Simulation summary

With RPBE//r2SCAN+rVV10, we obtain for the etch step (*O)SiF3 + ClF3(g) → *OClF2 + SiF4(g) (ClF3 breaking the last Si-O back bond; once the site has reacted with 1 HF) on α-quartz SiO₂(0001) surface with 9.7 geminal OH groups per nm² (simulation box with 1.44 nm² in-plane area) (remark: not checked against measurements) an adsorption energy E_ads before reaction (negative = exothermic) of -0.08 eV, a ΔE_rxn with reactants and products at infinite separation of -0.05 eV, a reaction energy from separated reactants to separated products at the most favorable site found of -0.38 eV and a ΔE (separated reactants → adsorbed products) of 0.02 eV.